Computed values

Compound, Symmetry, Case, Method, Remark, Result
gallium nitride (GaN), -, "pair made of a Fe atom occupying a Ga lattice site and a S atom occupying a N lattice site, charge 0, Cs symmetry, local vibrational mode: the 2nd highest of 3, in a phonon gap", PBEsol at r2SCAN's lattice, "its lab check passed, but had no case like this", harmonic vibrational frequency 390 cm-1
amorphous indium-zinc oxide (1:1 In:Zn), -, "12 O atoms (those within 4 Å of the defect) at an O vacancy holding one H (charge +1; as H on metal; the missing O was bonded to 2 In and 2 Zn; nearest metals Zn at 1.9 Å, In at 2.1 Å, Zn at 2.6 Å, In at 3.0 Å and In at 3.6 Å)", r²SCAN, "not checked against measurements; a learned potential made the glass; without the cell's charged background, about 0.2 eV higher per unit of positive charge", initial-state ⟨EB(defect) − EB(no defect)⟩ for the O 1s level of the same atoms -0.01 eV
WC, P-6m2, "dissolved Cr, rich limits set by the pure elements or spontaneous vacancies, ignoring other compounds", PBEsol on r2SCAN geometries, the same calculation in r2SCAN missed its lab check, "Q (V_W mechanism, equilibrium, W-rich, from the most stable site) 10.62 eV; C-rich equilibrium activation enthalpy of diffusion via V_W, with its most stable site as the zero of energy 10.13 eV"
amorphous In-Zn oxide (In:Zn = 1:3), -, "O atom (neighbours Zn at 1.95 Å (which has 4 O), Zn at 2.12 Å (4 O), In at 2.19 Å (5 O), In at 2.35 Å (6 O); 2.2 Å from the defect) at an O vacancy (charge +2; the missing O was bonded to 1 In and 4 Zn; nearest metals Zn at 2.0 Å, Zn at 2.1 Å, Zn at 2.3 Å, In at 2.4 Å and Zn at 3.0 Å)", r²SCAN, "not checked against measurements; a learned potential made the glass; includes a lasting rearrangement of the glass; without the cell's charged background, about 0.2 eV higher per unit of positive charge; with the core hole its sign may differ", initial-state O 1s binding energy relative to the average for oxygen in the defect-free film 0.21 eV; initial-state O 1s core-level shift (CLS) from the same atom's binding energy in the pristine structure 0.95 eV
gas-phase ion-pair formation e⁻ + Zr(NHMe)(NMe2)3 → Zr(NHMe)(NMe2)2⁺ + NMe2⁻ + e⁻, -, -, ωB97M-V//ωB97X-D3(BJ), not checked against measurements, reaction threshold energy from thermochemistry at 0 K 8.52 eV
amorphous gallium-zinc oxide (1:5 Ga:Zn), -, "O atom (neighbours Ga at 1.85 Å (which has 3 O), Ga at 1.93 Å (5 O), Zn at 2.10 Å (4 O), Zn at 2.20 Å (4 O); 2.34 Å from the defect) at an O vacancy with one H 2.4 Å away (charge 0; as H on metal; the missing O was bonded to 1 Ga and 3 Zn; the metals nearest to the vacant site are Ga at 1.7 Å, Zn at 2.1 Å, Zn at 2.1 Å, Zn at 2.5 Å and Ga at 3.2 Å)", HSE06 on r2SCAN geometries, not checked against measurements; a learned potential made the glass; this form is never the stable one in HSE06, ¹⁷O isotropic hyperfine coupling constant -59.8 MHz; ¹⁷O hyperfine principal value (smallest in magnitude) -46.5 MHz; oxygen-17 principal hyperfine parameter A of intermediate magnitude -46.9 MHz; largest-magnitude principal value of the ¹⁷O hyperfine tensor -86.1 MHz
perovskite cell of 8 SrTiO3 units with 4 of its strontium atoms replaced by barium, -, "one quasi-random cell, (111) film at 0% biaxial strain, space group Cc", DD-PBE0 on r2SCAN+rVV10 geometries, not checked against measurements; for one orientation of the dopants, computed VBM–CBM gap 3.6 eV
Pt diffusion along the Rh(111)/Ti-terminated TiN(111) coincidence interface, -, "surface cell ratio 16:13, misorientation 13.9°, ε1 = -0.4% and ε2 = -0.4% in TiN", RPBE, "the same calculation in r2SCAN missed its lab check; an idealized interface; metastable, as the host can rebuild around the defect", E_seg relative to the most stable bulk Rh site (negative = bound) -0.31 eV
bare (110) face of InP, -, "O atom (bonded to C, and to In of the surface) of intact adsorbed HCOOH, adsorbed at a surface density of 0.68 × 10¹⁴ per cm²", HSE06 ΔSCF on r2SCAN+rVV10 geometries, "not checked against measurements; less sure, as electrons probably drifted into a level that the hole pulls down", O 1s core-electron binding energy shift (ΔCEBE) relative to O bound to C in an isolated HCOOH molecule -1.20 eV
H-passivated Ge(001)-(2×1), -, "neutral S atom on Ge's site, surface cell area 1.28 nm²", rev-vdW-DF2//r2SCAN+rVV10, r2SCAN+rVV10 missed its lab check, "E_seg, 9th → 2nd layer (negative if favorable) -0.34 eV; ΔE(9→4) between dimer rows, negative when favorable -0.10 eV; energy of the atom in the fourth layer under a dimer row relative to the ninth layer 0.07 eV; segregation energy from the ninth to the sixth atomic layer, negative if favourable 0.02 eV; E_seg (layer 9 → layer 1), with that site's H released as ½ H2(g), negative if favorable -1.17 eV"
bare m-HfO2(-111) surface, -, "C atom (in C2H6N; bonded to 3 H and N; one of 2 alike) of the adsorbed product of the step Ta(NMe2)5 → Ta(NMe2)4* + NMe2*, adsorbed at a surface density of 0.76 × 10¹⁴ per cm²", HSE06 ΔSCF on r2SCAN+rVV10 geometries, "its lab check passed, but had no case like this; the product may have lower forms", "C 1s core ionization energy (relative to the vacuum level of the surface with no adsorbate, calibrated using one experimental peak) 290.09 eV"
gas-phase abstraction Cu(P(CH3)3)(acac) + Cl → Cu(CH3C(O)CHC(CH2)O)(P(CH3)3) + HCl, -, acac: acetylacetonate, r2SCAN-D4//ωB97X-D3(BJ), the same calculation in ωB97M-V missed its lab check on activation energies; the saddle lies below the separated products, H(TS) − H(separated reactants) at 298 K on the doublet (S = 1/2) surface -70.2 kJ mol⁻¹
trigonal lithium niobate, -, Ir atom occupying a Nb lattice site, DD-RSH-CAM, a charge may not be stable, "maximum stable charge state, q_max 3 e; lowest value of q among the stable charge states -3 e"
gaseous HfFCl, -, name: chlorofluorohafnium, binary-encounter-Bethe (BEB) theory on G0W0 levels//ωB97X-D3(BJ), not checked against measurements, "k_ion (Maxwellian electrons, kBT = 2 eV) 7.6e-16 m³/s; k_ion (Maxwellian electrons, kBT = 3 eV) 4.1e-15 m³/s; k_ion (Maxwellian electrons, kBT = 5 eV) 2e-14 m³/s; k_ion (Maxwellian electrons, kBT = 10 eV) 8.1e-14 m³/s"
TS2 for cleavage of the Mo–O bond of the MoO3 model cluster MoO2(OH)-OMoO2OH by H2SO4 in water, -, "3 further explicit waters, etchant at 1 mol/L, its parts already together, a path on which the metal first binds the new group; at this point: H transfer", ωB97M-V/SMD//B3LYP-D4, -, Wiberg bond order (WBO) of the molybdenum–oxygen bond to the leaving group 0.24; IAO atomic charge at the Mo centre 1.86 e; IAO charge q(O) of the leaving atom -0.80 e
intermediate in the aqueous cleavage of the Ga-O bond of GaCl2(H2O)-OGa(OH)2(H2O) (a cluster model of Ga2O3) by HF with H3O⁺, -, "3 further explicit waters, etchant at 1 mol/L, its parts already together, a path on which the metal first binds the new group; at this point: with the bond whole and a new group other than water on the metal", ωB97M-V/SMD//B3LYP-D4, -, Wiberg bond order (WBO) of the gallium–oxygen bond to the leaving group 0.55; IAO atomic charge at the Ga centre 1.10 e; IAO charge q(O) of the leaving atom -0.82 e; Wiberg index of the Ga–F bond just formed 0.49